HSE06 + one-dimensional multiphonon theory gives a vacancy of Al in zinc-blende AlAs (F-43m) (net spin 1 μB at charge -2 and 0 μB at charge -3) (remark: such values missed their lab check badly, and real capture can be far faster) a direct multiphonon capture cross-section at 300 K (electron capture at charge -2) of 1.1e-20 cm², a direct multiphonon capture cross-section at 150 K (electron capture at charge -2) of 1.6e-22 cm², a direct multiphonon capture cross-section at 450 K (electron capture at charge -2) of 6.9e-20 cm², a direct multiphonon capture coefficient at 300 K (electron capture at charge -2) of 2.1e-13 cm³/s and an activation energy of the capture cross-section near 300 K (electron capture at charge -2) of 0.13 eV.
HSE06-D3(BJ)//r2SCAN+rVV10 gives the etch reaction 1/2 La2O3(s) + 3 HCl(g) + 2 CO(g) → LaCl3(CO)2(g) + 1.5 H2O(g) of bulk La2O3 (P-3m1) (remark: only r2SCAN+rVV10 has a lab check's verdict; the last uptake includes an O atom's return to its site) an overall reaction energy per atom removed of -0.31 eV.
HSE06 predicts that the vacancy-Sn pair (V_Si–Sn_Ge) in zincblende GeSi (an ordered alloy, charge +1, spin 1/2, about Cs symmetry, nucleus: Sn with 3 Si at 2.68 to 2.71 Å, part of the defect, 3.21 Å from the atom with the most spin) (remark: sensitive to the k-mesh; rough, as it's sensitive to the k-mesh; the isotropic part lacks core polarization) has a principal ¹¹⁹Sn hyperfine value (smallest in size) of 196 MHz, a principal ¹¹⁹Sn hyperfine value (middle in size) of 204 MHz and a principal ¹¹⁹Sn hyperfine value (largest in size) of 240 MHz.
ωB97M(2) with measured sublimation enthalpies and rev-vdW-DF2's formation energy of the solid gives 5 Mo(C6H6)2 + 3 SiH4 → Mo5Si3 + 10 C6H6 + 6 H2 (Mo5Si3 solid, all other species gaseous) (remark: the same calculation in ωB97M-V missed its lab check) a reaction enthalpy at 298 K of -10.01 eV.
rev-vdW-DF2 predicts that Al(dmap)I2 adsorbed on Al/Cu-terminated η2-CuAl(001) (axes b < c < a) (dmap: 1-dimethylamino-2-propoxide) (remark: this method missed its lab check; some starts fell apart, so it may be short-lived) has an adsorption energy (negative if bound) of -2.41 eV and a formation energy (against Al(s), CH4(g), H2O(g), NH3(g), HI(g) and H2(g)) of -1.63 eV.
r2SCAN+rVV10 on r2SCAN geometries gives the recoil ejection of O from the surface of bare bixbyite Y2O3(111) (T = 0 K, cell area A = 1.94 nm², outward recoil ⊥ surface, O bound to 4 substrate Y atoms, height −1.36 Å relative to the topmost atom) (remark: not checked against measurements) a frozen-atom removal energy (to take neutral O far away with every atom frozen) of 9.58 eV.
PBE0-D3(BJ)//ωB97X-D3(BJ) predicts that the ligand-exchange pathway from AlF3 + BBr3 to AlBrF2 + BBr2F in the gas phase (remark: not checked against measurements) has a transition-state enthalpy at 298 K (relative to the separated reactants, singlet path, step 2 of 2) of -74.7 kJ/mol.
HSE06 ΔSCF on r2SCAN geometries gives the F-C pair (F_C–C_Si) in 4H-CSi (P63mc, No. 186) (4H polytype, charge -3, on the Si site with 4 C at 1.89 to 1.90 Å, atom: F with 1 C at 1.42 Å, part of the defect) (remark: such values missed their lab check, which had only other elements) a core-level F 1s binding-energy shift (relative to F on C's site at charge +1) of -4.19 eV.
r2SCAN gives a B interstitial in trigonal Al3Ni2 (P-3m1, No. 164) (secondary low-lying site, B bonded to 3 Ni and 4 Al, Al sublattice distorted off its ideal sites, 1.22 Å from the nearest unrelaxed Al site) (remark: rough, from a coarse k-mesh) a relaxation volume of 1.6 Å³.
optB88-vdW//rev-vdW-DF2 predicts that the reaction Ru(EtCp)(dmpd)* → Ru(cyclo[C(CH2CH3)CCHCHCH])(dmpd)* + H* on Ru(10-15) precovered with 5.9 O per nm² (1.69 nm² cell, dmpd: 2,4-dimethylpentadienyl) (remark: the same calculation in rev-vdW-DF2 missed its lab check on clean surfaces' barriers; the layer rearranges into a higher form than its reference, and a lower one may exist; the search may have missed a lower arrangement of the layer) has an activation barrier from the adsorbed reactant of 1.06 eV and an energy of the transition state relative to the gas-phase reactant of -2.30 eV.
BEEF-vdW on rescaled rev-vdW-DF2 geometries gives a ferromagnetic Ni(100) slab with one Rh-for-Ni substitution 1.7 Å below the surface (remark: the same calculation in rev-vdW-DF2 missed its lab check on pure metals) a substitution energy (Rh taken from solid Rh, Ni returned to ferromagnetic solid Ni) of 0.10 eV and a segregation energy (from the like site 5.2 Å deep, negative if this site is favored) of -0.01 eV.
r2SCAN-D4//ωB97X-D3(BJ) predicts that the gas-phase oxidative addition MoI4 + CH4 → MoH(CH3)I4 (remark: the same calculation in ωB97M-V missed its lab check on transition metals' reaction enthalpies) has a reaction enthalpy at 298 K of 186.9 kJ/mol.
r2SCAN with semicore states predicts that a Ga atom (bonded to 4 O at 1.80 to 1.88 Å) (the lower in coupling of 2 such) in gallium zinc oxide (amorphous, 5 Ga per 1 Zn) (defect-free quenched configuration #7) (remark: such values missed their lab check; a learned potential made the glass) has a quadrupole coupling C_Q of ⁷¹Ga of -18.7 MHz.
harmonic transition-state theory on optB88-vdW//rev-vdW-DF2 predicts that the reaction Ni(CH2CHCH2)(Cp)* → Ni(Cp)* + CH2CHCH2* on Ni/Si-terminated NiSi(111) precovered with 4.3 I per nm² (A = 1.16 nm²) (remark: the same calculation in rev-vdW-DF2 missed its lab check on clean surfaces' barriers; the layer rearranges into a higher form than its reference, and a lower one may exist; any barrier to entering the layer is left out; may be too fast, as any rise to the separated fragments isn't counted) has a log10 of the reaction probability per collision from the gas (300 °C, if the layer doesn't block it) of -6.5.
harmonic transition-state theory on optB88-vdW//rev-vdW-DF2 predicts that the decomposition of adsorbed AlI3 to adsorbed AlI2 and adsorbed I on aluminum-terminated θ-CuAl2(001) with 8.2 preadsorbed chlorine atoms per square nanometer (A = 1.46 nm²) (remark: the same calculation in rev-vdW-DF2 missed its lab check on clean surfaces' barriers; the surface itself rearranges; the layer rearranges into a higher form than its reference, and a lower one may exist; any barrier to entering the layer is left out; may be too fast, as any rise to the separated fragments isn't counted) has a log10 of the reaction probability per collision from the gas (300 °C, if the layer doesn't block it) of -2.8.
r2SCAN ΔSCF on HSE06 geometries gives an O atom (bonded to 4 Hf at 2.14 to 2.31 Å; 2.3 Å from the defect's centre; 5.2 Å into the monoclinic HfO2 from the interface) at an O vacancy (charge +1; spin moment 1 μB; 5.9 Å into the monoclinic HfO2 from the interface) in a stack of monoclinic HfO2(001) on amorphous SiO2 (remark: atoms' shifts narrowly missed their lab check; one small model of the interface; the mean of any spin-split line) a core-level O 1s binding-energy shift (relative to the same atom without the defect) of 0.45 eV.
HISS gives V_Ge near the interface of SiO2 on strain-relaxed Si0.25Ge0.75(001) (9.0 angstroms inside the Si0.25Ge0.75 from interface 2, at a site with 3 Ge and 1 Si bonds) (remark: one site in one model; a nearby site is lower; a lower state of another sort isn't counted; not converged with the cell's size; the same calculation in HSE06 missed its lab check) an effective correlation energy U (charge 0) of 0.24 eV, an effective correlation energy U (charge -1) of 0.42 eV and an effective correlation energy U (charge -2) of 0.32 eV.
rev-vdW-DF2 predicts that the reaction Ir(C2H4)2(acac)* → Ir(CH3C(O)CC(CH3)O)(C2H4)2* + H* on Ir(111) precovered with 11.2 Al per nm² (1.61 nm² cell, acac: acetylacetonate) (remark: the barrier may be too high, as the path starts above the reactants' lowest state; the surface itself rearranges; the search may have missed a lower arrangement of the layer) has a C-H distance in the transition state (breaking bond) of 1.72 Å, a magnitude of the transition state's imaginary frequency (rigid slab) of 809 cm-1, a net Bader charge on the adsorbate in the transition state of -4.41 e and a zero-point correction to the forward barrier of -0.21 eV.
rev-vdW-DF2 predicts that MoCl5* → MoCl4* + Cl* on Mo(321) precovered with 16.2 B/nm² (A = 1.11 nm²) (remark: this method missed its lab check on clean surfaces' barriers; it may split as it lands; the search may have missed a lower arrangement of the layer) has an activation barrier from the adsorbed reactant of 0.20 eV.
ωB97M-V//ωB97X-D3(BJ) gives the gas-phase ligand exchange MoH2Cl3 + SiH4 → MoH3Cl2 + SiH3Cl (remark: not checked against measurements) a reaction enthalpy at 298 K of 10.3 kJ/mol, a Gibbs energy of reaction at 100 °C and 1 bar of 8.9 kJ/mol, a Gibbs energy of reaction at 200 °C and 1 bar of 8.1 kJ/mol, a Gibbs energy of reaction at 300 °C and 1 bar of 7.4 kJ/mol and a Gibbs energy of reaction at 400 °C and 1 bar of 6.5 kJ/mol.
harmonic transition-state theory on RPBE//rev-vdW-DF2 predicts that the reaction Co(CO)3(NO)* → Co(CO)2(NO)* + CO* on Al/Co-terminated CoAl(110) precovered with 4.4 H per nm² (A = 0.91 nm²) (remark: may be too fast, as any rise to the separated fragments isn't counted) has a log10 of the forward rate constant in s⁻¹ (200 °C) of 11.4, a log10 of the forward rate constant in s⁻¹ (300 °C) of 11.6, a log10 of the forward rate constant in s⁻¹ (400 °C) of 11.7 and a log10 of the reaction probability per collision from the gas (300 °C, if the layer doesn't block it) of 0.0.
HSE06 gives a Rh dopant on a Zr site in m-O2Zr (charge -2, spin 1/2, about C1 symmetry, nucleus: Zr with 7 O at 1.98 to 2.27 Å, 3.26 Å from the atom with the most spin) (remark: this charge is never the stable one) a net spin on the atom (in its Voronoi cell) of 0.002 electrons and a net d spin on the atom (in its PAW sphere) of 0.002 electrons.
LAK on r2SCAN geometries predicts that anatase-phase TiO2 (space group I41/amd) with 1.56% of the Ti atoms replaced by Ce (4.6×10²⁰ cm⁻³) (periodic dopants in charge state q = 0, undoped lattice parameters from r2SCAN, w/o SOC) (remark: not checked against measurements) has a shift of the valence band edge on doping (aligned at the host's cores) of -0.007 eV, a spectral weight kept by the valence band edge of 97 %, a share of the valence band edge on Ce of 0.7 %, a shift of the conduction band edge on doping (aligned at the host's cores) of 0.017 eV, a spectral weight kept by the conduction band edge of 97 % and a share of the conduction band edge on Ce of 0.1 %.
r2SCAN+rVV10 on rev-vdW-DF2 geometries predicts that an ordered monolayer of the carboxylic acid C7HF5O2 (R-COOH → RCOO* + ½ H2, R = pentafluorophenyl) on pristine (110) facet of Ta (remark: this kind of calculation missed its lab check; at one density or more, a carboxylate has bent over, and binds through its carbon too) has a packing density with the lowest energy per molecule (out of 3.26, 3.72 and 4.35) of 3.26 molecules/nm².